Computed values

HISS+SOC run on Ta3Ru4Cu (Pmmm) finished: calculated band gap Eg = 0.00 eV
r²SCAN+D3(BJ)-ATM run on BaPtAu4 (Cmmm) finished: calculated band gap Eg = 0.00 eV
r²SCAN-L run on germanium(IV) sulfide (P42/nmc) finished: calculated band gap Eg = 1.42 eV [expt.: GeS2 (amorphous): optical gap = 3.2 eV (298 K, approximate)]
GGA-PBEsol run on YScCTe (P-3m1) finished: calculated band gap Eg = 0.00 eV
SOGGA run on Ta5NbIr2Ni4 (I4/mmm) finished: calculated band gap Eg = 0.00 eV
CAM-B3LYP run on baddeleyite-type TaNO finished: calculated band gap Eg = 6.12 eV [expt.: band gap = 2.5 eV (approximate value)]
r²SCAN run on AuInSe2 (R3m) finished: calculated band gap Eg = 0.00 eV
HLE17 run on MgCa2F6 (P-31m), +3% [0001] uniaxial strain finished: calculated band gap Eg = 8.82 eV